Si(100)-(2×1) with coadsorbed OH and H (one pair per dimer, all OH along one edge of the dimer row), band of the skeletal bend at N bonded to two C and Hf (mixed with the skeletal bend at Hf bonded to three N and O; 2 modes per cell) at the reacting site after the step O-H* + Hf(NEtMe)4 → O-Hf(NEtMe)3* + HNEtMe, cell area 1.2 nm² | GGA-PBEsol (remark: not checked against measurements; the product may have lower forms; rough, from few k-points) | per-cell infrared absorption intensity summed over x and y in the surface plane: 110 km/mol
SiO<sub>2</sub> (amorphous, surface OH: 4.1 nm⁻²), band of the symmetric C-H stretch of CH3 bonded to C (one mode per cell) at the reacting site after the step O-H* + Si(nPr)Cl3 → O-Si(nPr)Cl2* + HCl, cell area 1.5 nm² | GGA-PBEsol (remark: not checked against measurements; one small patch, and a learned potential made the glass; the product may have lower forms) | IR intensity per cell from the dynamic dipole normal to the surface: 3.7 km/mol
β-Si3N4(0001) with 6.0 NH2 and 6.0 NH per nm², band of the symmetric N-H stretch of weakly hydrogen-bonded NH2 bonded to Si (4 modes per cell) at the reacting site before the step N-MoF5* + NH3 → N-MoF4(NH2)* + HF (earlier: MoF6 binds at N-H and loses F as HF; one surface proton had also moved), 1.5 nm² cell | r2SCAN+rVV10 (remark: not checked against measurements) | IR intensity per cell from the dynamic dipole normal to the surface: 27 km/mol
amorphous Al2O3 with 7.2 OH per nm², band of the bend of OH bonded to two Al (the 2nd highest in wavenumber of 6 such; one mode per cell), 1.1 nm² cell | GGA-PBEsol (remark: not checked against measurements; one small patch, and a learned potential made the glass; rough, from few k-points) | per-cell infrared absorption intensity summed over x and y in the surface plane: 200 km/mol
AlN(10-10), with one NH2 on each top Al and one H on each top N, band of the bend of NH bonded to three Al (the lower in wavenumber of 2 such; one mode per cell) at the reacting site before the step N-H* + Hf(NEtMe)4 → N-Hf(NEtMe)3* + HNEtMe, 0.9 nm² cell | GGA-PBEsol (remark: not checked against measurements; rough, from few k-points) | per-cell infrared absorption intensity summed over x and y in the surface plane: 360 km/mol
clean Ge(001)-2×1, band of the Si-H stretch of SiH3 bonded to Si (the higher in wavenumber of 2 such; one mode per cell) at the reacting site after the step Si2H6(g) → Si2H5* + H* (at neighbouring atoms of two dimers in one row (bare Ge and bare Ge)), 2.6 nm² cell | rev-vdW-DF2 (remark: not checked against measurements; the product may have lower forms) | IR intensity per cell from the dynamic dipole normal to the surface: 1.2 km/mol
hydroxylated monoclinic HfO2(-111), with 2.3 terminal OH and 2.3 bridging OH per nm², band of the bend of OH bonded to two Hf (the lower in wavenumber of 2 such; 2 modes per cell) at the reacting site before the step O-H* + HfCl4 → O-HfCl3* + HCl, 1.3 nm² cell | rev-vdW-DF2 (remark: not checked against measurements) | IR intensity per cell from the dynamic dipole normal to the surface: 49 km/mol
4H-SiC(0001), with one OH on each top Si atom, band of the antisymmetric deformation of CH3 bonded to Si (6 modes per cell) at the reacting site after the step O-H* + SiMe3(NMe2) → O-SiMe3* + HNMe2, 1.0 nm² cell | GGA-PBEsol (remark: not checked against measurements; an idealized termination; the product may have lower forms; rough, from few k-points) | per-cell infrared absorption intensity summed over x and y in the surface plane: 11 km/mol
GaN(0001), with H on three in four of the top Ga atoms, band of the bend of GaH bonded to three N (9 modes per cell), cell area 1.0 nm² | rev-vdW-DF2 (remark: not checked against measurements; the slab has an unscreened polarization field) | IR intensity per cell from the dynamic dipole normal to the surface: 0.0 km/mol